First-principles data

Within r²SCAN, the scandium zirconium nitride ScZr<sub>5</sub>N<sub>6</sub> (C2/m, monoclinic) is found to have a calculated density of 6.79 g/cm3, an E<sub>hull</sub> (compound itself excluded from the hull) of 6 meV per atom, a cohesion energy of 7.09 eV atom⁻¹ and a density of states at the Fermi energy of 0.28 per eV per atom. Within r²SCAN+rVV10, Cu2MgSnSe4 (I-42m) is found to have a calculated density of 5.14 g/cm3, an E<sub>hull</sub> (compound itself excluded from the hull) of 28 meV per atom and a cohesion energy of 3.63 eV atom⁻¹. Experiment gives it a density of 5.197 g/cm³ (tetragonal, polycrystal, calculated from X-ray cell). Within r²SCAN, Mn<sub>3</sub>Zn<sub>11</sub> intermetallic (Cmmm, orthorhombic) is found to have a calculated density of 7.56 g/cm3, an E<sub>hull</sub> (compound itself excluded from the hull) of 2 meV per atom, a cohesion energy of 1.93 eV atom⁻¹ and a density of states at the Fermi energy of 0.34 per eV per atom. Within HSE06+D3, Ga<sub>5</sub>O<sub>12</sub>Tm<sub>3</sub> garnet is found to have a calculated density of 7.87 g/cm3 and an E<sub>hull</sub> (compound itself excluded from the hull) of -33 meV per atom.